Computed values

- the reaction Si2H6* → SiH3SiH2* + H* on Si-terminated C49-TiSi2(021) (axes a < c < b): rev-vdW-DF2 length of the breaking Si-H bond in the transition state 1.81 angstrom, absolute value of the transition-state imaginary frequency, frozen slab 219 cm-1, net atomic Bader charges summed over the adsorbate in the transition state -0.39 e, zero-point energy contribution to the forward activation barrier -0.08 eV
- bond scission in SiH3N(CH3)2* yielding SiH2N(CH3)2* + H* on Si-terminated CoSi2(111) after adsorption of an additional 16.1 Si atoms nm⁻², surface cell area 1.12 nm²: rev-vdW-DF2 length of the breaking Si-H bond in the transition state 1.79 angstrom, absolute value of the transition-state imaginary frequency, frozen slab 398 cm-1, net atomic Bader charges summed over the adsorbate in the transition state -0.48 e, zero-point energy contribution to the forward activation barrier -0.11 eV